[PBEsol] Co4Pt3Ni (Immm), (010) surface, 3.7 Å film: mean nearest-neighbour distance = 2.428 Å, film thickness measured between the outermost atomic centers = 2.103 Å, smallest interatomic separation = 2.375 Å
[r2SCAN] Nb8Ir(100) slab (I4/mmm), 14.5 Å film: mean nearest-neighbour distance = 2.764 Å, film thickness measured between the outermost atomic centers = 12.84 Å, smallest interatomic separation = 2.671 Å
[r2SCAN] Fr2BiF6(10-11) slab (P-3m1), 7.6 Å film: mean nearest-neighbour distance = 2.366 Å, film thickness measured between the outermost atomic centers = 6.462 Å, smallest interatomic separation = 2.110 Å
[r2SCAN] CrN2 (P-6m2), (11-20) surface, 9.4 Å film (remark: doubtful): mean nearest-neighbour distance = 1.521 Å, film thickness measured between the outermost atomic centers = 8.187 Å, smallest interatomic separation = 1.236 Å